| formula | symmetry | case | functional | remark | CBM effective mass [m0] |
|---|---|---|---|---|---|
| Sr2YInSe5 | Cmc21 | using the Ba2YInSe5 cell parameters | LDA | - | 0.19 |
| Ge5Si9 | R3m | - | GFN1-xTB (tight binding) | - | 0.33 |
| NaCsGeF6 | F-43m | - | r²SCAN | - | 0.66 |
| NaKNb2O6 | R3 | P = 2 GPa | PBEsol | - | 0.66 |
| Li2GeS3 | Cc | +1.12% shear, axes [001] and [010] | PBE | doubtful | 0.63 |
| CsLiMoS4 | F-43m | - | PBE | - | 2.98 |
| WTe2 | - | sheet | PBE | - | 0.32 |
| cubic PbTiO3 | - | - | PBEsol | doubtful | 0.64 |
| Mg2GeSiN4 | P21 | biaxial ε∥ = +1%, (010) plane | PBEsol | - | 0.30 |
| PbMg5S3Se3 | Cm | - | r²SCAN | - | 0.97 |
| monoclinic Li2CO3 | - | biaxial ε∥ = -1.5%, (100) plane | PBE+D4 | - | 2.04 |
| NaScHf2O6 | I-42m | P = 8 GPa | optB86b-vdW | doubtful | 3.93 |
| GeSi2 | P-3m1 | +2% (0001) biaxial strain, out-of-plane dimension fixed | GFN1-xTB (tight binding) | - | 0.32 |
| Pb2ScNbO6 | P4/mmm | using the Ba2ScNbO6 cell parameters | r²SCAN+rVV10 | doubtful | 0.46 |
| Ge3Si3N8 | Pm | biaxial ε∥ = -0.8%, (010) plane | PBEsol | - | 0.37 |
| Ba4Hf3ZrS12 | P-1 | uniaxial ε_[001] = -3%, ε⊥ = 0 | r²SCAN | - | 0.32 |
| W4Se7Te | P3m1 | +3% (0001) biaxial strain, out-of-plane dimension fixed | GFN1-xTB (tight binding) | doubtful | 0.73 |
| Ba2BiSbO6 | Fm-3m | -1.2% biaxial strain in the (001) plane | GLLB-SC | - | 0.36 |
| RbTcO4 | I41/a | P = 3 GPa | mBJ | - | 4.03 |
| Si2As3PO14 | P1 | - | PBE | - | 0.51 |
| Cs2LiGaH4F2 | C2/m | +2% strain applied along the [001] axis | PBE+D4 | - | 0.60 |
| LiPN2 | I-42d | - | optB88-vdW | - | 0.46 |
| MoWS4 | - | two-dimensional crystal, uniaxial strain εyy = +1.5%, y in-plane and ⊥ shortest lattice vector | GFN1-xTB (tight binding) | - | 0.47 |
| Hf2Zr3O10 | R-3m | biaxial ε∥ = -1.5%, (11-20) plane | PBE | - | 0.87 |